crystal & symmetry & system & method & remark & result \\
\hline
In3AlAs4 & P-43m & W on In's site, an ordered alloy & DD-RSH-CAM & spin-orbit coupling matters here, and is left out; less sure for a partly filled d or f shell & E(+/0) - E$_{VBM}$ 1.06 eV; donor ionization energy (+/0) 0.09 eV \\
H2O adsorbed on bare bixbyite Y2O3(111) & - & coverage 0.52 per nm², reacted: split into OH (on Y) and H (on O), 1 O-H bond opened & RPBE-D3//r2SCAN+rVV10 & other products may be lower & reactive adsorption energy from the gas (negative if exothermic) -2.10 eV \\
Ta(CH$_{3}$O)$_{3}$* dissociation to Ta(CH$_{3}$O)$_{2}$* + CH$_{3}$O* on Al$_{3}$Ta(110)-Al & - & - & r2SCAN+rVV10//rev-vdW-DF2 & this method puts whole depositions too far uphill & reaction energy E$_{rxn}$, non-interacting separate adsorbates 0.44 eV \\
adsorbed atomic H on (10$\bar{1}$5)-oriented ruthenium precovered with 2.4 × 10¹⁴ EtCp ligands/cm² & - & A = 1.69 nm² & rev-vdW-DF2 & - & minimum adsorbate–surface H–Ru distance 1.88 angstrom \\
bare TiN(100) & - & reaction Ta(NMe2)5 → C10H29N5Ta* + H* (by C-H scission, with the H going to the surface's N; Ta(NMe2)5 = pentakis(dimethylamido)tantalum), 1.16 nm² cell & r2SCAN+rVV10 & - & H–N bond length of the newly formed bond in the product 1.03 angstrom \\
gaseous GaF & - & name: gallium monofluoride & B2GP-PLYP-D3(BJ)//ωB97X-D3(BJ) & not checked against measurements & adiabatic ionization energy 10.51 eV \\
stack of two antiparallel PtS$_{2}$ monolayers slipping from the AbC AcB to the AbC BaC stacking sequence & - & -4% in-plane biaxial strain, sites labeled bottom to top, uppercase for anions and lowercase for cations & rev-vdW-DF2 & not checked against measurements & lattice const. (fixed to the 1L value at this strain) 3.405 angstrom; change in the electrostatic potential step (top vacuum minus bottom vacuum) -181.9 mV; switchable vertical polarization in 2D (half the absolute difference in areal dipole density between the two states) 0.805 pC/m; monolayer 2D elastic constant C11 91.7 N/m; monolayer 2D elastic constant C12 32.5 N/m \\
reduced-density amorphous InGaZnO$_{4}$ (ρ = 4.75 g cm⁻³) & - & H atom (neighbours In at 1.75 Å (which has 3 O); nearest O at 2.96 and 3.03 Å) at an O vacancy holding one H (charge +1; as H on metal; the missing O was bonded to 2 In and 1 Zn; nearest metals In at 2.1 Å, Zn at 2.5 Å, In at 2.6 Å, Zn at 2.9 Å and Zn at 3.7 Å) & LAK on r2SCAN geometries & such values missed their lab check, which had only other elements; a learned potential made the glass & nuclear quadrupole coupling constant C_Q of ²H 0.065 MHz; EFG tensor asymmetry 0.01 \\
VO(C$_{2}$H$_{5}$NO$_{2}$)(OH)$_{2}$(H$_{2}$O)$_{2}$+ = VO$_{2}$(C$_{2}$H$_{4}$NO$_{2}$)(H$_{2}$O) + 2 H$_{2}$O + H+ (aqueous) & - & ligand, in any protonation state: glycinate & ωB97M-V/C-PCM//B3LYP-D4 with no outer waters and a literature proton hydration energy & the same calculation in ωB97M-V/SMD missed its lab check & −log K$_{a}$ at 25 °C -6.0 \\
hydroxylated (0001) surface of α-Al$_{2}$O$_{3}$, carrying 15.3 bridging OH per nm², with 1.5 HCl per nm² adsorbed & - & cell area 1.37 nm² & RPBE//r2SCAN+rVV10 & - & change in the vacuum level from the unmodified surface, with potentials aligned deep in the slab 1.91 eV \\
non-crystalline SiO$_{2}$ with 4.1 surface OH groups per square nanometer & - & methoxo(methyl)bis(methylcyclopentadienyl)hafnium adsorbed on a full inhibitor layer of trimethoxy(propyl)silane (bound by Si(nPr)(OMe)3 + H* → SiC5H13O2* + CH4O; 2.8 per nm²), less one molecule per cell,, at a gas pressure of 10 Pa, in a 1.45 nm² simulation cell & transition-state theory on r2SCAN+rVV10 & not checked against measurements; one patch of a glass that a learned potential made; the slab has a lower form; with estimated vibrations & common logarithm of the fraction of sites occupied by the intact molecule at equilibrium at 250 °C, disregarding reactions -7.3 \\
a-Ga-Zn-O (Ga:Zn = 1:1) containing an H_i defect & - & structure 2, 162 atoms per cell & HSE06 (relaxed in HSE06) & a learned potential made the glass; the activation energy is too high, to judge by measurements & minimax barrier for long-range diffusion starting at the lowest-energy site, charge state +1 1.31 eV \\
Ge(100)-(2×1):H with one H per dimer atom & - & etch step (*Ge)2(*GeH)GeH + HBr(g) → (*Ge)2(*GeH)GeBr + H2(g) (HBr replacing H), in-plane cell area of 1.28 nm² & transition-state theory on RPBE//r2SCAN+rVV10 & r2SCAN+rVV10 missed its lab check on barriers; a lower path may exist & log10 of the reaction rate per free site in s⁻¹ from the gas phase at 1 Torr and 25 °C -16.9; log10 of the reaction rate per free site in s⁻¹ from the gas phase at 1 Torr and 250 °C -8.2; log10 of the reaction rate per free site in s⁻¹ from the gas phase at 1 Torr and 600 °C -3.4 \\
rock-salt Al$_{0.67}$Sc$_{0.33}$N doped with 12.5 at.% B (cation basis) & - & zero pressure, one Al$_{26}$Sc$_{16}$B$_{6}$N$_{48}$ SQS & HSE06 on r2SCAN+rVV10 geometries & this method missed its lab check & theoretical E$_{gap}$ (counting any defect levels) 2.94 eV \\
H-terminated Si(100)-(2×1), one H per surface dimer atom & - & TiBr4 adsorbed, supercell area of 1.18 nm² & transition-state theory on HSE06-D3(BJ)//r2SCAN+rVV10 & not checked against measurements & log10[k$_{des}$,mol (s⁻¹)] at 150 °C 10.2; log10[k$_{des}$,mol (s⁻¹)] at 250 °C 11.4; log10[k$_{des}$,mol (s⁻¹)] at 350 °C 12.3; log10[k$_{des}$,mol (s⁻¹)] at 450 °C 12.8 \\
the aqueous cleavage of the In-O bond of In(OH)2(H2O)-OZn(OH)(H2O)2 (a cluster model of an oxide of In, Ga, Zn or Sn, such as IGZO or ITO) by oxalic acid & - & 3 further explicit waters, etchant at 1 mol/L, a path on which the metal first binds the new group & ωB97M-V/C-PCM//B3LYP-D4 & this method missed its lab check; includes the metal's uptake of water; the metal may hold too few waters; forms with a further bridge, which can be much lower, were left out & ΔG of the reactant complex vs. separated reactants (25 °C) -66.8 kJ mol⁻¹; Gibbs energy of activation Δ‡G for TS1 measured from the isolated reactants (formation of the In-O bond, 25 °C) -45.1 kJ mol⁻¹; Gibbs free energy of the first intermediate (bond intact, new non-water ligand on the metal) relative to the separated reactants at 25 °C -83.9 kJ mol⁻¹; free energy of the second transition state (formation of the In–O bond) relative to the isolated reactants at 25 °C -46.8 kJ mol⁻¹; ΔG(IM2) relative to isolated reactants (bond unbroken, new metal-bound group other than H₂O, T = 25 °C) -106.4 kJ mol⁻¹; TS3 free energy vs. free reactants (In-O bond rupture, 25 °C) -57.6 kJ mol⁻¹ \\
Cl* on clean β-Ga$_{2}$O$_{3}$(010) & - & 0.73/nm² coverage & r2SCAN+rVV10 & the gap nearly closes, so it's sensitive to the cell and method; the surface is metastable, as it has a lower form & shortest Cl-Ga bond length between adsorbate and surface 2.34 angstrom \\
HCl on (2×2)-reconstructed GaAs(100) with one H per surface As dimer & - & not dissociated, surface concentration 0.78E14 cm-2 & rev-vdW-DF2//r2SCAN+rVV10 & not checked against measurements & adsorption energy (negative if bound) -0.28 eV \\
an isolated pair of neutral Cu and Ga atoms & - & lowest electronic state found, classical scattering by the repulsive part of the potential, by centre-of-mass energy & scalar-relativistic CCSD(T) & not checked against measurements; less sure, as one determinant describes the pair poorly & cross section for momentum transfer at an energy of 100 eV 3.58 Å²; cross section for momentum transfer at an energy of 300 eV 2.28 Å² \\
slab model of the orthorhombic Pca21 ZrO$_{2}$ (101) surface (free-standing, 8 cation layers) & - & polar axis along c, under -3% biaxial strain, clean surfaces labeled by the as-cut polarization & PBEsol on r2SCAN+rVV10 geometries & not checked against measurements & ΔE$_{bulk}$ of the parent crystal at the same strain vs. the strain-free m-phase (P21/c) 113.3 meV per cation \\
CH$_{3}$OH(ads) on RhAl(110) with Al/Rh termination & - & - & optB88-vdW//rev-vdW-DF2 & the same calculation in rev-vdW-DF2 missed its lab check on binding energies & adsorption free energy in the harmonic approximation at 200 °C and 10 Pa 0.42 eV; adsorption free energy in the harmonic approximation at 300 °C and 10 Pa 0.65 eV; adsorption free energy in the harmonic approximation at 400 °C and 10 Pa 0.88 eV \\
post-reaction complex of the abstraction RuOF$_{4}$ + SiH$_{3}$ → RuOF$_{3}$ + SiH$_{3}$F in the gas phase & - & doublet spin state & r2SCAN-D4//ωB97X-D3(BJ) & not checked against measurements & 298 K enthalpy referenced to the isolated reactants -330.6 kJ mol⁻¹ \\
AlB2-type VB$_{2}$ & - & r²SCAN geometry & LAK & - & specific Sharvin conductance, (0001) plane 1.18 ×10¹⁵ S/m²; specific Sharvin conductance, (10$\bar{1}$0) plane 0.991 ×10¹⁵ S/m²; specific Sharvin conductance, (11$\bar{2}$0) plane 0.994 ×10¹⁵ S/m²; specific Sharvin conductance, (10$\bar{1}$1) plane 1.05 ×10¹⁵ S/m² \\
Mo & Im-3m & free-standing 0.73 nm thick (111) film, 8 atomic layers, with 5.8 N atoms/nm² adsorbed in an ordered layer on the top face & PBEsol on rescaled r2SCAN geometries & this method missed its lab check on elements' work functions & average work function of the top and bottom surfaces 4.13 eV \\
gaseous Sn(iPr)(NMe2)3 & - & name: tris(dimethylamido)(isopropyl)tin & ωB97M-V//ωB97X-D3(BJ) & - & Sn 5p contribution to the orbital occupied by the extra electron at the optimized anion geometry 33 %; N 2p contribution to the orbital occupied by the extra electron at the optimized anion geometry 29 %; Sn 5s contribution to the orbital occupied by the extra electron at the optimized anion geometry 18 %; C 2p contribution to the orbital occupied by the extra electron at the optimized anion geometry 6 %; H 1s contribution to the orbital occupied by the extra electron at the optimized anion geometry 5 %; fraction of the excess-electron orbital not spanned by the occupied free-atom shells at the anion equilibrium geometry 5 % \\
HfC & Fm-3m & H trapped at a vacancy of Hf, H next to 5 Hf, host C displaced off the lattice sites & r2SCAN & - & q$_{Bader}$(H) -0.69 e; volume of the H atom's Bader basin 8.4 Å3 \\
wurtzite AlN with 33.3% Lu on the cation sublattice & - & (0001) thin film, in-plane biaxial strain -1%, one Al$_{32}$Lu$_{16}$N$_{48}$ quasirandom supercell, homogeneous ferroelectric switching along the path through the planar h-BN-like configuration & LDA & not checked against measurements & polarisation switching barrier 353.4 meV per formula unit; E$_{reversed}$ − E$_{initial}$ (dopants fixed in place) 2.1 meV per formula unit; ferroelectric polarization P$_{s}$ along c, half of the total reversal 2P_s 115.8 μC/cm2 \\
Cu & Fm-3m & cleavage on the (311) plane, cut between atomic planes 1.08 Å apart & r2SCAN & - & dangling-bond density of the as-cut surface 66.1 per nm²; longitudinal stiffness coefficient C$_{nnnn}$ along the plane normal n 241 GPa \\
Ga vacancy near the interface of Al2O3 on GaN(0001) & - & 6.1 Å inside GaN from its Ga-polar (0001) interface with Al$_{2}$O$_{3}$ (interface 1), bonded to 4 N & r2SCAN & one site in one model; a metastable level in HSE06; the defect moves or rebonds away from this site; not converged with the cell's size; a broken-symmetry spin state; the same calculation in HSE06 missed its lab check & thermodynamic charge-state transition energy (+2/+1) from the valence band top of GaN 0.30 eV \\
the gas-phase dissociative ionization e⁻ + Ru(CO)4(N2) → Ru(CO)4 + N2⁺ + 2 e⁻ & - & - & ωB97M-V//ωB97X-D3(BJ) & not checked against measurements & 0 K thermochemical threshold energy 16.25 eV \\
gaseous TiCl(OMe) & - & name: chloro(methoxo)titanium & PBE0-D3(BJ)//ωB97X-D3(BJ) & not checked against measurements & vertical ionisation energy (VIE) 7.40 eV; adiabatic ionization energy 7.13 eV; vertical electron affinity 0.67 eV; adiabatic electron affinity EA_ad 0.70 eV; vertical detachment energy (VDE) of the anion 0.73 eV \\
O-site F dopant in amorphous InGaZnO (In/Ga/Zn = 2/2/1) & - & on a threefold-coordinated O site with Ga (1.88, 1.93 Å) and In (2.13 Å) neighbors in the pristine host & DD-PBE0 & a learned potential made the glass; not checked against measurements; one site in one model & E$_{CBM}$ - E(+/-) -0.22 eV \\